compound, system, theory, remark, result
a-In–Ga–Zn–O with cation ratio In:Ga:Zn = 1:3:2, "O atom (neighbours Ga at 1.86 Å (which has 5 O), Zn at 2.00 Å (5 O), In at 2.20 Å (6 O), Zn at 2.40 Å (4 O); 2.91 Å from the defect) at interstitial H (charge -1; as H on metal; nearest metals Zn at 1.6 Å, Ga at 2.2 Å, Zn at 2.7 Å, Ga at 2.9 Å and In at 3.0 Å)", LAK ΔSCF on r2SCAN geometries, "not checked against measurements; a learned potential made the glass; usually not the lowest form at this charge; without the cell's charged background, about 0.2 eV higher per unit of positive charge", O 1s core-level shift (CLS) from the mean O binding energy in the pristine film -0.12 eV
α-cristobalite SiO2(101) with 4.9 single silanols per nm², "O atom (in C4H11OSi; bonded to C and Si; accepting 2 H bonds from O) of the adsorbed product of the step O-H* + SiMe3(OEt) → O-SiMe2(OEt)* + CH4, coverage 0.61 per nm²", r2SCAN ΔSCF on r2SCAN+rVV10 geometries, not checked against measurements; the product may have lower forms, core-level O 1s binding-energy shift (relative to O bonded to C and Si in gaseous SiMe3(OEt)) 0.98 eV; initial-state part of the O 1s shift (relative to O bonded to C and Si in gaseous SiMe3(OEt)) 1.82 eV; final-state (screening) part of the O 1s shift (relative to O bonded to C and Si in gaseous SiMe3(OEt)) -0.84 eV
amorphous In-Zn-O with In:Zn = 1:1, "O atom (of a hydroxyl; neighbours In at 2.19 Å (which has 5 O), In at 2.48 Å (6 O), In at 2.56 Å (6 O); H at 0.969 Å; 0.97 Å from the defect) at interstitial H (charge +1; as a hydroxyl; nearest metals Zn at 2.3 Å, Zn at 2.5 Å, In at 2.6 Å, Zn at 2.9 Å and In at 2.9 Å)", r2SCAN ΔSCF, "a learned potential made the glass; without the cell's charged background, about 0.2 eV higher per unit of positive charge", O 1s core-level shift (CLS) from the mean O binding energy in the pristine film 1.69 eV
amorphous Ga-Zn-O with Ga:Zn = 1:2, "O atom (neighbours Ga at 1.89 Å (which has 4 O), Ga at 1.90 Å (5 O), Zn at 2.01 Å (4 O), Zn at 2.45 Å (5 O)), quenched sample no. 1, free of defects", HSE06 ΔSCF on r2SCAN geometries, not checked against measurements; a learned potential made the glass, O 1s core-level shift (CLS) from the mean O binding energy in the pristine film -0.01 eV